Calculated properties

[r2SCAN] Hg3SnF6 (space group Pa-3): calculated density = 6.98 g/cm³, signed distance to the hull of all other phases (positive above) = 66 meV/atom, cohesive energy = 2.86 eV/atom
[r2SCAN] MgTi3ON3 (space group P4/mmm): calculated density = 4.93 g/cm³, signed distance to the hull of all other phases (positive above) = 57 meV/atom, cohesive energy = 6.26 eV/atom, electronic DOS g(EF) = 0.30 per eV per atom
[r2SCAN+rVV10] LiPb3InSe5 (space group Cm): calculated density = 7.20 g/cm³, signed distance to the hull of all other phases (positive above) = 52 meV/atom, cohesive energy = 3.47 eV/atom
[r2SCAN+rVV10] NaSnP (space group P3m1): calculated density = 3.77 g/cm³, signed distance to the hull of all other phases (positive above) = 8 meV/atom, cohesive energy = 3.10 eV/atom
[r2SCAN+rVV10] AlSCl (space group P21/c): calculated density = 2.22 g/cm³, signed distance to the hull of all other phases (positive above) = 13 meV/atom, cohesive energy = 4.22 eV/atom; vs lab value: AlSCl (orthorhombic): density 1.87 g/cm³
[r2SCAN+rVV10] TcAlSi (space group P4/nmm): calculated density = 6.36 g/cm³, signed distance to the hull of all other phases (positive above) = -135 meV/atom, cohesive energy = 5.75 eV/atom
[r2SCAN] Ti2BC (space group Cmcm): calculated density = 4.68 g/cm³, signed distance to the hull of all other phases (positive above) = 34 meV/atom, cohesive energy = 6.74 eV/atom, electronic DOS g(EF) = 0.36 per eV per atom
[r2SCAN] KNbB2O6 (space group Pmn21): calculated density = 3.06 g/cm³, signed distance to the hull of all other phases (positive above) = 10 meV/atom, cohesive energy = 6.37 eV/atom
[r2SCAN] YB2C2 (space group Pbcn): calculated density = 4.04 g/cm³, signed distance to the hull of all other phases (positive above) = 125 meV/atom, cohesive energy = 6.76 eV/atom, electronic DOS g(EF) = 0.25 per eV per atom
[PBEsol] Ta3In (space group P4/mmm): calculated density = 14.88 g/cm³, electronic DOS g(EF) = 0.51 per eV per atom
[r2SCAN] V3BC2 (space group Cmcm): calculated density = 5.76 g/cm³, signed distance to the hull of all other phases (positive above) = 45 meV/atom, cohesive energy = 6.57 eV/atom, electronic DOS g(EF) = 0.46 per eV per atom
[r2SCAN+rVV10] LiGaH4 (space group I-42m): calculated density = 2.19 g/cm³, cohesive energy = 2.46 eV/atom
[r2SCAN] Rb2Ga2Sb2O7 (space group P-3m1): calculated density = 4.46 g/cm³, signed distance to the hull of all other phases (positive above) = -38 meV/atom, cohesive energy = 4.32 eV/atom
[r2SCAN+rVV10] AgMgF3 (space group R-3c): calculated density = 5.35 g/cm³, signed distance to the hull of all other phases (positive above) = -16 meV/atom, cohesive energy = 4.33 eV/atom
[r2SCAN] ThAuSb (space group P4/nmm): calculated density = 11.09 g/cm³, cohesive energy = 4.78 eV/atom, electronic DOS g(EF) = 0.19 per eV per atom
[rev-vdW-DF2] SbF3 (space group Ama2): calculated density = 4.57 g/cm³, signed distance to the hull of all other phases (positive above) = -106 meV/atom; vs lab value: density 4.379 g/cm³ (orthorhombic, 294 K)